DFT results

LaTa₂Fe₃ intermetallic (space group P4/mmm, no. 123) (treated as non-magnetic) was studied in DFT (PBEsol), where its lattice parameter a equals 3.035 Å, its c lattice constant equals 10.16 Å, its density equals 11.86 g cm⁻³ and its nearest-neighbor distance averaged over all atoms equals 2.611 Å.
AlGaS2Se (space group Cmc21) was studied in rev-vdW-DF2, where its hole effective mass (harmonic mean over directions) equals 0.725 m0.